Calculated properties

r2SCAN meta-GGA run on GdHgSn₂ (P4/mmm) finished: bulk modulus K = 65 GPa
r2SCAN meta-GGA run on Ta₂V₃Si (P6₃/mmc) finished: bulk modulus K = 207 GPa
HSE06 hybrid DFT run on Rh₂UO₆ (P4₂/mnm) finished: calculated band gap = 2.06 eV
r2SCAN meta-GGA run on TlMo3S3 (P63/m) finished: atomic volume = 21.3 Å^3/atom
the study of a defect in DD-RSH-CAM (with r2SCAN's lattice and size correction) run on MgCdSi₂P₄ (I4̄), Br at an interstitial site finished: donor ionisation energy EC − ED calculated with DD-RSH-CAM = 0.48 eV, EA − E_VBM of the defect (DD-RSH-CAM) = 1.81 eV, DD-RSH-CAM depth of the defect's deepest level from the nearer band edge = 0.48 eV
r2SCAN meta-GGA run on CaPt₃Si₂ (C2/m), (0 0 1) surface plane finished: specific surface energy = 1.14 J m-2
r2SCAN meta-GGA run on SnO2 (P-3m1) finished: magnetic moment per atom = 0.00 μB/atom
r2SCAN, against HSE06's band edges run on monoclinic hafnia (P2₁/c), C replacing O finished: defect emission peak energy = 1.78 eV, defect capture barrier Eb (classical) = 0.75 eV
HSE06 hybrid DFT run on AgCd₂InS₄ (Cm) finished: valence band complexity factor Nv*K* from HSE06 = 3.2, smallest eigenvalue of the HSE06 hole effective mass tensor = 0.35 mₑ, largest principal hole effective mass (HSE06) = 19.58 mₑ, minimum same-k energy spacing between the topmost valence band and the next near the valence band maximum in HSE06 = 0.15 eV, assured p-type complexity factor at the HSE06 level = 2.8, assured valence-band density of states effective mass at the HSE06 level = 1.70 mₑ
r2SCAN meta-GGA run on BaPdBi (P6̄m2) finished: atomic volume = 31.8 Å^3/atom
r2SCAN+rVV10 run on Y₄InSe₆ (Cmcm) finished: magnetic moment per atom = 0.00 μB/atom
HSE06 hybrid DFT run on Mg₆VO₈ (Fm3̄m) finished: calculated lowest direct bandgap = 2.95 eV, volumetric mass density = 3.65 g/cm3, decomposition energy (negative if stable) = 36 meV/atom